Simulation summary

Crystal, Symmetry, Case, Method, Remark, Result
PdCoNi, P-6m2, -, MACE-MPA-0 (machine-learned potential), -, VRH shear modulus G 71.02 GPa; VRH-averaged elastic modulus E 187.2 GPa; polycrystalline Poisson's ratio ν (Hill average) 0.318; longitudinal wave speed c_L in a polycrystal 5.237 km/s; polycrystalline shear wave velocity 2.706 km/s; Debye temperature (elastic) 385.7 K
AgIn, Pm-3m, cell parameters taken from AgCd, WC, -, electronic DOS in a window of about ±0.2 eV centered on the Fermi energy 0.375 states/eV per atom; mean Fermi speed 11.78 10⁵ m/s
SrCdF4, P4/mmm, -, WC, -, formation enthalpy -3.01 eV per atom
ZrMoCN, P3m1, "uniaxially strained by +3% along [0001], zero transverse strain", r²SCAN, -, electronic DOS in a window of about ±0.2 eV centered on the Fermi energy 0.774 states/eV per atom; mean Fermi speed 2.905 10⁵ m/s; uniaxial tensile stress (negative in compression) 13.58 GPa
NaYPd10, P6/mmm, -, SevenNet-l3i5 (machine-learned potential), -, VRH shear modulus G 43.75 GPa; VRH-averaged elastic modulus E 117.6 GPa; c11 173.3 GPa; c12 91.73 GPa; c13 91.43 GPa; c33 243.2 GPa
Al3V3As8, P-6, -, PBEsol, -, electronic DOS in a window of about ±0.4 eV centered on the Fermi energy 0.464 states/eV per atom
Al2PSb, R3m, -, PBE+D3, doubtful: it includes the strain energy of another functional's geometry, formation enthalpy -0.32 eV per atom
TiWAl6, Cmmm, -, WC, -, electronic DOS in a window of about ±0.2 eV centered on the Fermi energy 0.245 states/eV per atom